SiC (space group F-43m), recoiling C atom, bonded to 4 Si, 184-atom cell at 0 K, kicked about 3° off [110], 33° from pointing at a bonded neighbour, on a line that passes 0.2 Å from the C atom 3.1 Å ahead, one trajectory after a recoil of 24.8 eV; r²SCAN molecular dynamics; time of maximum E_pot 44.7 fs; recoil atom displacement at peak potential energy 3.94 Å; closest approach between any two carbon atoms in the cell 1.16 Å; minimum C–Si pair separation r_min attained in the simulation box 1.32 Å; closest approach between any two silicon atoms in the cell 2.05 Å
silica, oxygen recoil atom, α-quartz lattice, CN = 2 (Si), N_atoms = 180, T = 0 K, angle of recoil to [0001̄] ≈ 3°, to an outward bond vector = 45°, impact parameter b = 1.2 Å for Si at 1.1 Å along the recoil direction, E_PKA = 20.6 eV, single run; r²SCAN molecular dynamics; time of maximum E_pot 58.2 fs; recoil atom displacement at peak potential energy 3.49 Å; closest approach between any two oxygen atoms in the cell 1.83 Å; minimum O–Si pair separation r_min attained in the simulation box 1.32 Å; closest approach between any two silicon atoms in the cell 2.49 Å
silicon nitride, nitrogen recoil atom, single run in a 182-atom β-Si₃N₄ supercell at 0 K, primary knock-on atom on a threefold axis with 3 Si nearest neighbours, launched with 17.2 eV roughly 3° off [0001], 87° from head-on with one of them, on a line missing the N atom 2.9 Å ahead by 0.1 Å; r²SCAN molecular dynamics; time of maximum E_pot 78.6 fs; recoil atom displacement at peak potential energy 2.80 Å; closest approach between any two nitrogen atoms in the cell 1.21 Å; minimum N–Si pair separation r_min attained in the simulation box 1.63 Å; closest approach between any two silicon atoms in the cell 2.74 Å
carbon (space group Fd3̄m, No. 227), carbon recoil atom, one simulation of a primary knock-on atom with 4 bonds to carbon, 0 K cell of 184 atoms, launched with 32.6 eV roughly 3° off [100] and 52° from head-on toward a bonded neighbor, launch line passing 0.2 Å from the carbon atom 3.5 Å ahead; r²SCAN molecular dynamics; time of maximum E_pot 29.1 fs; recoil atom displacement at peak potential energy 2.37 Å; closest approach between any two carbon atoms in the cell 1.11 Å
MgO (space group Fm-3m), recoiling O atom, bonded to 6 Mg, 184-atom cell at 0 K, kicked along [-0.38 0.53 1], 33° from pointing at a bonded neighbour, on a line that passes 1.1 Å from the Mg atom 1.8 Å ahead, one trajectory after a recoil of 35.7 eV; r²SCAN molecular dynamics; time of maximum E_pot 62.7 fs; recoil atom displacement at peak potential energy 3.37 Å; closest approach between any two magnesium atoms in the cell 2.12 Å; minimum Mg–O pair separation r_min attained in the simulation box 1.31 Å; closest approach between any two oxygen atoms in the cell 1.27 Å
aluminum nitride (space group P6₃mc, No. 186), aluminum recoil atom, wurtzite structure, bonded to 4 N, 192-atom cell at 0 K, kicked along [0.78 0.11 -0.89 -1], 52° from pointing at a bonded neighbour, on a line that passes 1.0 Å from the Al atom 4.2 Å ahead, one trajectory after a recoil of 42.8 eV; r²SCAN molecular dynamics; time of maximum E_pot 48.4 fs; recoil atom displacement at peak potential energy 3.81 Å; closest approach between any two aluminum atoms in the cell 1.59 Å; minimum Al–N pair separation r_min attained in the simulation box 1.42 Å; closest approach between any two nitrogen atoms in the cell 2.22 Å
ordered Si₀.₅Ge₀.₅ (space group F4̄3m, No. 216), germanium recoil atom, one simulation of a primary knock-on atom with 4 bonds to silicon, 0 K cell of 144 atoms, launched with 11.9 eV roughly 3° off [1̄1̄1̄] and 3° from head-on toward a bonded neighbor, launch line passing 0.1 Å from the silicon atom 2.4 Å ahead; r²SCAN molecular dynamics; time of maximum E_pot 119.3 fs; recoil atom displacement at peak potential energy 1.57 Å; closest approach between any two germanium atoms in the cell 2.39 Å; minimum Ge–Si pair separation r_min attained in the simulation box 1.82 Å; closest approach between any two silicon atoms in the cell 2.41 Å
hafnium oxide, oxygen recoil atom, monoclinic baddeleyite, a < b < c, β = 99°, PKA coordinated by 4 Hf, 192-atom supercell at 0 K, recoil direction about 3° from [1̄00] and 43° from the direction to a bonded neighbor, impact parameter 1.2 Å to the O atom 2.2 Å ahead, single trajectory at a PKA energy of 20.6 eV; r²SCAN molecular dynamics (remark: may be off, as a trajectory didn't conserve energy well); time of maximum E_pot 59.5 fs; recoil atom displacement at peak potential energy 3.01 Å; closest approach between any two hafnium atoms in the cell 3.03 Å; minimum Hf–O pair separation r_min attained in the simulation box 1.60 Å; closest approach between any two oxygen atoms in the cell 1.64 Å
alumina, oxygen recoil atom, corundum structure, PKA coordinated by 4 Al, 190-atom supercell, T = 0 K, recoil direction about 3° from [101̄0] and 39° from the direction to a bonded neighbor, impact parameter 0.2 Å with the O atom 2.9 Å ahead, single trajectory at a PKA energy of 56.3 eV; r²SCAN molecular dynamics; time of maximum E_pot 51.7 fs; recoil atom displacement at peak potential energy 4.32 Å; closest approach between any two aluminum atoms in the cell 2.32 Å; minimum Al–O pair separation r_min attained in the simulation box 1.29 Å; closest approach between any two oxygen atoms in the cell 1.02 Å
Si (space group Fd-3m), recoiling Si atom, bonded to 4 Si, 144-atom cell at 0 K, kicked along [-0.33 -0.95 -1], 49° from pointing at a bonded neighbour, on a line that passes 0.9 Å from the Si atom 3.7 Å ahead, one trajectory after a recoil of 11.9 eV; r²SCAN molecular dynamics; time of maximum E_pot 100.2 fs; recoil atom displacement at peak potential energy 3.86 Å; closest approach between any two silicon atoms in the cell 1.96 Å